Ag6GaSn [P4/mmm], Cd substituting for Ag (next to 8 Ag and 4 Ga), 1 in 24
functional: HSE06
remark: doubtful: it includes the strain energy of another functional's geometry
substitutional energy: -0.08 eV

WReSe4 [No. 59], 2D slab, 1-layer
functional: r2SCAN+D3(BJ)
mean density of states in a window of roughly ±0.2 eV centred on EF: 0.403 states/eV per atom

VNbO4 (001) surface [No. 88], 10.1 Å thick layer
functional: r2SCAN
remark: doubtful: the cells may differ in a second way, such as a distortion that only some of them made, so their differences needn't come from the stated change
surface formation energy: 0.39 J m-2

Ga5Al3AsSb7 [Pmm2], Si substituting for Al (site 2 of 3), 1 in 6
functional: LDA
calculated occupied-unoccupied gap: 0.000 eV

TaCo2Al [No. 225], tungsten-for-cobalt substitution, 1 in every 16 substituted
functional: PET-OMat-S (machine-learned potential)
substitutional energy: 1.66 eV

Pd8Zn2As [Immm]
functional: PET-OMat-S (machine-learned potential)
remark: without LO-TO splitting
highest phonon wavenumber at q = 0 (without LO–TO splitting): 277 cm⁻¹

Cs2OsCl4Br2 [No. 139]
functional: AM05
mean density of states in a window of roughly ±0.4 eV centred on EF: 0.471 states/eV per atom
spin polarization ratio near the Fermi energy: -81.02 %
largest atomic spin magnetic moment: 1.405 Bohr magnetons

silver tetrabromomercurate (101) surface [No. 121], 5.4 Å thick layer
functional: HISS
ionization energy: 7.73 eV